Computed values

DFT (PBEsol) predicts that tetragonal scandium cobalt oxide ScCoO3 (P4mm, tetragonal) (P = 3 GPa) has an atomic volume of 10.6 A^3/atom. MACE-MPA-0+D3(BJ) (machine-learned potential) gives orthorhombic NaAlAsI (Fmmm, orthorhombic) (biaxially strained by -1% in the (010) plane) an atomic volume of 25.5 A^3/atom. PET-OMAD-S (machine-learned potential) gives hexagonal calcium cadmium germanide CaCdGe (P-62m, hexagonal) an atomic volume of 22.3 A^3/atom. DFT (PBE) gives cubic Sr2HfGeO6 (Fm-3m, cubic) an atomic volume of 12.7 A^3/atom.